DFT results

formula  space group  case  theory  remark  result
intermetallic RuAl  Pm-3m  Al-site V at the (110) generalized stacking fault, at the energy maximum along the [001] slip path,  r2SCAN  this method probably overstates the magnetism  Bader charge of V at the site nearest the fault plane 1.11 e; d_NN(V), site closest to fault plane 2.382 Å; vanadium Bader net charge away from the fault (bulk-like site) 1.23 e; shortest interatomic distance to V at a site far from the fault 2.561 Å
Mo  Im-3m  vanadium on the molybdenum sublattice at the γ_us configuration for (112) slip by 1/2[11-1]  r2SCAN  -  Bader charge of V at the site nearest the fault plane 0.65 e; d_NN(V), site closest to fault plane 2.64 Å; vanadium Bader net charge away from the fault (bulk-like site) 0.74 e; shortest interatomic distance to V at a site far from the fault 2.708 Å; relaxation volume at a bulk-like site far from the fault plane -2.4 Å³